formula & case & method & remark & W 4f7/2 BE (vs. E$_{F}$, one-point calibration to experiment) [eV] & W 4f7/2 binding energy shift relative to the substrate peak [eV] \\
\hline
adsorbate-free W(110) & surface W atom (bonded to 10 W, and to Zn of the adsorbate; level with the adsorbate-free surface's top heavy atom; one of 3 alike) beside reacted ZnEt2 (split into C2H5Zn (on W) and C2H5 (on W)), surface coverage 0.88 nm⁻² & RPBE ΔSCF on r2SCAN+rVV10 geometries & its lab check passed, but had no case like this; other products may be lower & 31.09 & -0.31 \\